According to DD-RSH-CAM, substitutional hydrogen on the germanium site (H_Ge) in zinc-blende GeSi has a d_min(H–Si), q = -2 of 1.49 Å and a Δr(H) from the lattice site, q = -2 of 1.15 Å.
According to DD-RSH-CAM, substitutional hydrogen on the oxygen site (H_O) in zircon-type hafnium orthosilicate has a d_min(H–Si), q = +1 of 1.53 Å, a Δr(H) from the lattice site, q = +1 of 0.25 Å, a d_min(H–Hf), q = -1 of 1.93 Å and a Δr(H) from the lattice site, q = -1 of 1.10 Å.
According to HSE06 hybrid DFT, substitutional hydrogen on the oxygen site (H_O) in alpha-quartz silicon dioxide has a d_min(H–Si), q = +1 of 1.63 Å, a Δr(H) from the lattice site, q = +1 of 0.17 Å, a d_min(H–Si), q = 0 of 1.51 Å, a Δr(H) from the lattice site, q = 0 of 0.26 Å, a d_min(H–Si), q = -1 of 1.52 Å and a Δr(H) from the lattice site, q = -1 of 1.45 Å.
At the DD-RSH-CAM level, H on N's site in α-Si3N4 (P31c) (on the 2a site with 3 Si neighbours at a mean 1.73 Å) shows a d_min(H–Si), q = +2 of 1.94 Å, a Δr(H) from the lattice site, q = +2 of 0.03 Å, a d_min(H–Si), q = 0 of 1.42 Å, a Δr(H) from the lattice site, q = 0 of 0.68 Å, a d_min(H–Si), q = -1 of 1.45 Å and a Δr(H) from the lattice site, q = -1 of 0.82 Å.
At the DD-RSH-CAM level, substitutional hydrogen (H_Si) in diamond cubic silicon shows a d_min(H–Si), q = -2 of 1.50 Å and a Δr(H) from the lattice site, q = -2 of 1.08 Å.
At the DD-RSH-CAM level, substitutional hydrogen on the oxygen site (H_O) in sinoite (disilicon dinitride oxide) shows a d_min(H–Si), q = +1 of 1.72 Å, a Δr(H) from the lattice site, q = +1 of 0.14 Å, a d_min(H–Si), q = 0 of 1.71 Å, a Δr(H) from the lattice site, q = 0 of 0.05 Å, a d_min(H–Si), q = -1 of 1.56 Å and a Δr(H) from the lattice site, q = -1 of 1.61 Å.